Within transition-state theory on r²SCAN+rVV10, a boron adatom on copper (111) (remark: this method missed its lab check on barriers; only a scale, as the barrier is under 3 kT) is found to have a hopping rate per path in the easiest direction at 25 °C of 1.3e+12 s⁻¹, a hopping rate per path in the easiest direction at 100 °C of 1.8e+12 s⁻¹, a hopping rate per path in the easiest direction at 250 °C of 2.8e+12 s⁻¹ and a hopping rate per path in the easiest direction at 400 °C of 3.6e+12 s⁻¹.